Q: What does r²SCAN give for Y2ScInN4 in P4/mmm (remark: doubtful: the gap is so narrow that the bands may be inverted)?
A: The conduction-band effective mass is 0.07 m_0.

Task: estimate the GGA-PBEsol result for CaGa2TiO6 in R3.
Answer: conduction-band effective mass 2.75 m_0

Q: What does GGA-PBEsol give for RbSbCl3F in P1, #1 (remark: doubtful)?
A: The conduction-band effective mass is 0.79 m_0.

Task: estimate the GGA-PBEsol result for KGaO2 in P63/mmc.
Answer: conduction-band effective mass 0.32 m_0

Q: What does rVV10 give for Y2SSe2 in R-3m?
A: The conduction-band effective mass is 0.60 m_0.

Task: estimate the r2SCAN+D3(BJ) result for Hf2TiS4Se2 in P3m1, #156.
Answer: conduction-band effective mass 0.91 m_0

Q: What does GGA-PBEsol give for Lu4N2O3 in C2/m, #12?
A: The conduction-band effective mass is 0.82 m_0.

Q: What does mTASK give for ordered SrSe2.5S0.5 in P1, #1 (remark: doubtful)?
A: The conduction-band effective mass is 0.38 m_0.

Task: estimate the SG4 result for ordered Sr2Sn0.5Ge0.5O4 in C2/m, #12.
Answer: conduction-band effective mass 0.37 m_0

Q: What does HSE give for Pb3SnSTe3 in R3m?
A: The conduction-band effective mass is 0.14 m_0.

Q: What does GGA-PBEsol give for Mg5Se2Te3 in R3m?
A: The conduction-band effective mass is 0.19 m_0.

Task: estimate the GGA-PBEsol result for LiZrIrGe in F-43m, #216.
Answer: conduction-band effective mass 0.47 m_0

Q: What does LDA give for SnSiO4 in P2/c?
A: The conduction-band effective mass is 0.30 m_0.

Q: What does GGA-PBEsol give for ordered Ca2NCl0.5I0.5 in P-6m2, #187?
A: The conduction-band effective mass is 0.69 m_0.

Q: What does r²SCAN give for LiAlC in F-43m, #216?
A: The conduction-band effective mass is 0.27 m_0.

Q: What does r²SCAN give for Rb3TlCl4 in I4/mmm, #139?
A: The conduction-band effective mass is 0.66 m_0.